Simulation summary

With r2SCAN+rVV10, we obtain for a parallel bilayer of H-WTe2 on HfS2 with its upper layer shifted 5/12 of the cell's long diagonal from AbC CaC stacking (sites lettered from the bottom, anions in capitals, strained to a common lattice, AbC AbA is at 1/3) (remark: not checked against measurements; rough, as the gap is nearly or fully closed) an energy relative to AbC AbA stacking of 9.20 meV per unit cell, a van der Waals gap (distance between facing atomic planes) of 3.352 Å and an electrostatic potential jump from the vacuum below to the vacuum above of 282.8 mV.